Simulation summary

When Sr2GeO4 (P21/m, No. 11) is calculated with r2SCAN meta-GGA, the 11 component of the elastic stiffness tensor in Voigt notation is 124 GPa, the 12 component of the elastic stiffness tensor in Voigt notation is 32.8 GPa, the 13 component of the elastic stiffness tensor in Voigt notation is 60.7 GPa, the 22 component of the elastic stiffness tensor in Voigt notation is 76.2 GPa, the 23 component of the elastic stiffness tensor in Voigt notation is 39.5 GPa and the 33 component of the elastic stiffness tensor in Voigt notation is 144 GPa.

When MgPd8Te2 (C2/m, No. 12) is calculated with r2SCAN meta-GGA, the 44 component of the elastic stiffness tensor in Voigt notation is 52.3 GPa, the 55 component of the elastic stiffness tensor in Voigt notation is 20.2 GPa, the 66 component of the elastic stiffness tensor in Voigt notation is 38.6 GPa, the 15 component of the elastic stiffness tensor in Voigt notation is -1.7 GPa, the 25 component of the elastic stiffness tensor in Voigt notation is 2.0 GPa and the 35 component of the elastic stiffness tensor in Voigt notation is 14.9 GPa.

We ran r2SCAN meta-GGA on Sn5O2(PO4)2 (P-1, No. 2) and found that its 24 component of the elastic stiffness tensor in Voigt notation is 0.9 GPa, its 25 component of the elastic stiffness tensor in Voigt notation is 0.8 GPa, its 26 component of the elastic stiffness tensor in Voigt notation is 4.8 GPa, its 34 component of the elastic stiffness tensor in Voigt notation is 4.1 GPa, its 35 component of the elastic stiffness tensor in Voigt notation is 1.2 GPa and its 36 component of the elastic stiffness tensor in Voigt notation is -2.4 GPa.

We ran r2SCAN meta-GGA on ordered Ag2Te0.5Se2.5 (I4/m, No. 87) and found that its 11 component of the elastic stiffness tensor in Voigt notation is 99.0 GPa, its 12 component of the elastic stiffness tensor in Voigt notation is 46.8 GPa, its 13 component of the elastic stiffness tensor in Voigt notation is 47.3 GPa, its 33 component of the elastic stiffness tensor in Voigt notation is 141 GPa, its 44 component of the elastic stiffness tensor in Voigt notation is 17.0 GPa and its 66 component of the elastic stiffness tensor in Voigt notation is 20.4 GPa.

We ran r²SCAN+rVV10 on ordered Ba1.5Ca0.5Pd (C2/m, No. 12) and found that its 11 component of the elastic stiffness tensor in Voigt notation is 21.2 GPa, its 12 component of the elastic stiffness tensor in Voigt notation is 14.1 GPa, its 13 component of the elastic stiffness tensor in Voigt notation is 10.5 GPa, its 22 component of the elastic stiffness tensor in Voigt notation is 31.1 GPa, its 23 component of the elastic stiffness tensor in Voigt notation is 10.4 GPa and its 33 component of the elastic stiffness tensor in Voigt notation is 23.1 GPa.

We ran r2SCAN meta-GGA on Hf2Nb3P2 (C2/m) and found that its 44 component of the elastic stiffness tensor in Voigt notation is 114 GPa, its 55 component of the elastic stiffness tensor in Voigt notation is 93.9 GPa, its 66 component of the elastic stiffness tensor in Voigt notation is 99.9 GPa, its 15 component of the elastic stiffness tensor in Voigt notation is -3.6 GPa, its 25 component of the elastic stiffness tensor in Voigt notation is 5.9 GPa and its 35 component of the elastic stiffness tensor in Voigt notation is 25.4 GPa.

When ScNiSi (Pnma, No. 62) is calculated with r2SCAN meta-GGA, the 44 component of the elastic stiffness tensor in Voigt notation is 107 GPa, the 55 component of the elastic stiffness tensor in Voigt notation is 76.3 GPa and the 66 component of the elastic stiffness tensor in Voigt notation is 63.0 GPa.

When Y4ScIn5 (P4/mmm, No. 123) is calculated with r2SCAN meta-GGA, the 11 component of the elastic stiffness tensor in Voigt notation is 74.7 GPa, the 12 component of the elastic stiffness tensor in Voigt notation is 56.5 GPa, the 13 component of the elastic stiffness tensor in Voigt notation is 58.7 GPa, the 33 component of the elastic stiffness tensor in Voigt notation is 72.0 GPa, the 44 component of the elastic stiffness tensor in Voigt notation is 49.8 GPa and the 66 component of the elastic stiffness tensor in Voigt notation is 51.4 GPa.

We ran r2SCAN meta-GGA on Sc3Zr2Ni2 (C2/m, No. 12) and found that its 44 component of the elastic stiffness tensor in Voigt notation is 31.3 GPa, its 55 component of the elastic stiffness tensor in Voigt notation is 34.2 GPa, its 66 component of the elastic stiffness tensor in Voigt notation is 43.5 GPa, its 15 component of the elastic stiffness tensor in Voigt notation is -5.3 GPa, its 25 component of the elastic stiffness tensor in Voigt notation is -2.8 GPa and its 35 component of the elastic stiffness tensor in Voigt notation is -6.5 GPa.

When CaScPt (Pnma, No. 62) is calculated with r2SCAN meta-GGA, the 11 component of the elastic stiffness tensor in Voigt notation is 96.7 GPa, the 12 component of the elastic stiffness tensor in Voigt notation is 51.8 GPa, the 13 component of the elastic stiffness tensor in Voigt notation is 50.6 GPa, the 22 component of the elastic stiffness tensor in Voigt notation is 96.2 GPa, the 23 component of the elastic stiffness tensor in Voigt notation is 63.3 GPa and the 33 component of the elastic stiffness tensor in Voigt notation is 99.5 GPa.

When In2CrTiF8 (P-1, No. 2) is calculated with r²SCAN+U+rVV10, the 24 component of the elastic stiffness tensor in Voigt notation is 6.0 GPa, the 25 component of the elastic stiffness tensor in Voigt notation is -0.5 GPa, the 26 component of the elastic stiffness tensor in Voigt notation is 0.4 GPa, the 34 component of the elastic stiffness tensor in Voigt notation is -10.8 GPa, the 35 component of the elastic stiffness tensor in Voigt notation is 2.3 GPa and the 36 component of the elastic stiffness tensor in Voigt notation is 1.2 GPa.

When CrMoTe4 (P1, No. 1) is calculated with r²SCAN+rVV10, the 24 component of the elastic stiffness tensor in Voigt notation is 7.0 GPa, the 25 component of the elastic stiffness tensor in Voigt notation is 1.1 GPa, the 26 component of the elastic stiffness tensor in Voigt notation is -8.8 GPa, the 34 component of the elastic stiffness tensor in Voigt notation is 5.2 GPa, the 35 component of the elastic stiffness tensor in Voigt notation is -0.9 GPa and the 36 component of the elastic stiffness tensor in Voigt notation is -1.7 GPa.

We ran r2SCAN meta-GGA on AgGe2BO6 (C2/c, No. 15) and found that its 44 component of the elastic stiffness tensor in Voigt notation is 40.8 GPa, its 55 component of the elastic stiffness tensor in Voigt notation is 44.3 GPa, its 66 component of the elastic stiffness tensor in Voigt notation is 49.2 GPa, its 15 component of the elastic stiffness tensor in Voigt notation is 6.4 GPa, its 25 component of the elastic stiffness tensor in Voigt notation is -22.9 GPa and its 35 component of the elastic stiffness tensor in Voigt notation is -19.5 GPa.

When Zn3Mn2O7 (Cmc21, No. 36) is calculated with r²SCAN+U, the 44 component of the elastic stiffness tensor in Voigt notation is 97.5 GPa, the 55 component of the elastic stiffness tensor in Voigt notation is 78.2 GPa and the 66 component of the elastic stiffness tensor in Voigt notation is 96.1 GPa.

We ran r2SCAN meta-GGA on Pd2InGe (P21/m, No. 11) and found that its 44 component of the elastic stiffness tensor in Voigt notation is 46.5 GPa, its 55 component of the elastic stiffness tensor in Voigt notation is 18.0 GPa, its 66 component of the elastic stiffness tensor in Voigt notation is 54.6 GPa, its 15 component of the elastic stiffness tensor in Voigt notation is -10.7 GPa, its 25 component of the elastic stiffness tensor in Voigt notation is -14.7 GPa and its 35 component of the elastic stiffness tensor in Voigt notation is 0.4 GPa.

We ran r2SCAN meta-GGA on LaSc4In5 (P4/mmm, No. 123) and found that its 11 component of the elastic stiffness tensor in Voigt notation is 70.2 GPa, its 12 component of the elastic stiffness tensor in Voigt notation is 64.4 GPa, its 13 component of the elastic stiffness tensor in Voigt notation is 60.7 GPa, its 33 component of the elastic stiffness tensor in Voigt notation is 85.0 GPa, its 44 component of the elastic stiffness tensor in Voigt notation is 56.8 GPa and its 66 component of the elastic stiffness tensor in Voigt notation is 55.4 GPa.

When PrMo2Si2C (P4/mmm, No. 123) is calculated with r2SCAN meta-GGA, the 11 component of the elastic stiffness tensor in Voigt notation is 395 GPa, the 12 component of the elastic stiffness tensor in Voigt notation is 92.7 GPa, the 13 component of the elastic stiffness tensor in Voigt notation is 87.1 GPa, the 33 component of the elastic stiffness tensor in Voigt notation is 298 GPa, the 44 component of the elastic stiffness tensor in Voigt notation is 89.1 GPa and the 66 component of the elastic stiffness tensor in Voigt notation is 78.0 GPa.

When NbMo15 (Pm-3m, No. 221) is calculated with r2SCAN meta-GGA, the 11 component of the elastic stiffness tensor in Voigt notation is 484 GPa, the 12 component of the elastic stiffness tensor in Voigt notation is 158 GPa and the 44 component of the elastic stiffness tensor in Voigt notation is 100 GPa.

When Sr8Co3N8 (C2/m, No. 12) is calculated with r2SCAN meta-GGA, the 11 component of the elastic stiffness tensor in Voigt notation is 94.1 GPa, the 12 component of the elastic stiffness tensor in Voigt notation is 40.3 GPa, the 13 component of the elastic stiffness tensor in Voigt notation is 27.8 GPa, the 22 component of the elastic stiffness tensor in Voigt notation is 145 GPa, the 23 component of the elastic stiffness tensor in Voigt notation is 45.9 GPa and the 33 component of the elastic stiffness tensor in Voigt notation is 108 GPa.

We ran r2SCAN meta-GGA on LiPdAlF6 (P-31c, No. 163) and found that its 11 component of the elastic stiffness tensor in Voigt notation is 146 GPa, its 12 component of the elastic stiffness tensor in Voigt notation is 60.8 GPa, its 13 component of the elastic stiffness tensor in Voigt notation is 69.7 GPa, its 33 component of the elastic stiffness tensor in Voigt notation is 124 GPa, its 44 component of the elastic stiffness tensor in Voigt notation is 60.5 GPa and its 15 component of the elastic stiffness tensor in Voigt notation is 20.0 GPa.

We ran r2SCAN meta-GGA on LaNi3Cu2 (Cmmm, No. 65) and found that its 44 component of the elastic stiffness tensor in Voigt notation is 68.4 GPa, its 55 component of the elastic stiffness tensor in Voigt notation is 49.2 GPa and its 66 component of the elastic stiffness tensor in Voigt notation is 48.0 GPa.

We ran r2SCAN meta-GGA on Ba2In3Sn (Cm) and found that its 11 component of the elastic stiffness tensor in Voigt notation is 68.5 GPa, its 12 component of the elastic stiffness tensor in Voigt notation is 17.1 GPa, its 13 component of the elastic stiffness tensor in Voigt notation is 18.2 GPa, its 22 component of the elastic stiffness tensor in Voigt notation is 70.0 GPa, its 23 component of the elastic stiffness tensor in Voigt notation is 27.7 GPa and its 33 component of the elastic stiffness tensor in Voigt notation is 43.7 GPa.

We ran r2SCAN meta-GGA on MoPt2GeSi2 (Pmc21, No. 26) and found that its 11 component of the elastic stiffness tensor in Voigt notation is 307 GPa, its 12 component of the elastic stiffness tensor in Voigt notation is 148 GPa, its 13 component of the elastic stiffness tensor in Voigt notation is 140 GPa, its 22 component of the elastic stiffness tensor in Voigt notation is 327 GPa, its 23 component of the elastic stiffness tensor in Voigt notation is 106 GPa and its 33 component of the elastic stiffness tensor in Voigt notation is 358 GPa.

When Ac4N2Te2S (C2/m) is calculated with r²SCAN+rVV10, the 46 component of the elastic stiffness tensor in Voigt notation is 0.4 GPa.

When SrPdZn2Al (Imm2, No. 44) is calculated with r2SCAN meta-GGA, the 11 component of the elastic stiffness tensor in Voigt notation is 91.5 GPa, the 12 component of the elastic stiffness tensor in Voigt notation is 39.2 GPa, the 13 component of the elastic stiffness tensor in Voigt notation is 64.6 GPa, the 22 component of the elastic stiffness tensor in Voigt notation is 100 GPa, the 23 component of the elastic stiffness tensor in Voigt notation is 55.5 GPa and the 33 component of the elastic stiffness tensor in Voigt notation is 94.0 GPa.

We ran r2SCAN meta-GGA on Ti3ZnAl (Cmcm, No. 63) and found that its 11 component of the elastic stiffness tensor in Voigt notation is 150 GPa, its 12 component of the elastic stiffness tensor in Voigt notation is 83.3 GPa, its 13 component of the elastic stiffness tensor in Voigt notation is 106 GPa, its 22 component of the elastic stiffness tensor in Voigt notation is 164 GPa, its 23 component of the elastic stiffness tensor in Voigt notation is 83.2 GPa and its 33 component of the elastic stiffness tensor in Voigt notation is 151 GPa.

We ran r²SCAN+rVV10 on NaCl-type BaPo and found that its 11 component of the elastic stiffness tensor in Voigt notation is 72.7 GPa, its 12 component of the elastic stiffness tensor in Voigt notation is 7.6 GPa and its 44 component of the elastic stiffness tensor in Voigt notation is 10.6 GPa.

When CaWB3 (P21/m, No. 11) is calculated with r2SCAN meta-GGA, the 44 component of the elastic stiffness tensor in Voigt notation is 158 GPa, the 55 component of the elastic stiffness tensor in Voigt notation is 116 GPa, the 66 component of the elastic stiffness tensor in Voigt notation is 167 GPa, the 15 component of the elastic stiffness tensor in Voigt notation is -12.5 GPa, the 25 component of the elastic stiffness tensor in Voigt notation is 17.5 GPa and the 35 component of the elastic stiffness tensor in Voigt notation is 46.1 GPa.

When SrFeRuAs2 (I-4m2, No. 119) is calculated with r2SCAN meta-GGA, the 11 component of the elastic stiffness tensor in Voigt notation is 138 GPa, the 12 component of the elastic stiffness tensor in Voigt notation is 44.1 GPa, the 13 component of the elastic stiffness tensor in Voigt notation is 64.6 GPa, the 33 component of the elastic stiffness tensor in Voigt notation is 90.4 GPa, the 44 component of the elastic stiffness tensor in Voigt notation is 27.7 GPa and the 66 component of the elastic stiffness tensor in Voigt notation is 41.6 GPa.

When Tm5S7 (C2/m, No. 12) is calculated with r2SCAN meta-GGA, the 46 component of the elastic stiffness tensor in Voigt notation is -0.1 GPa.

When CaYRu2Si4 (Pm) is calculated with r2SCAN meta-GGA, the 46 component of the elastic stiffness tensor in Voigt notation is -7.2 GPa.

We ran r²SCAN+rVV10 on Sr3As4 (Fdd2) and found that its 11 component of the elastic stiffness tensor in Voigt notation is 76.5 GPa, its 12 component of the elastic stiffness tensor in Voigt notation is 27.7 GPa, its 13 component of the elastic stiffness tensor in Voigt notation is 22.2 GPa, its 22 component of the elastic stiffness tensor in Voigt notation is 79.7 GPa, its 23 component of the elastic stiffness tensor in Voigt notation is 25.9 GPa and its 33 component of the elastic stiffness tensor in Voigt notation is 80.2 GPa.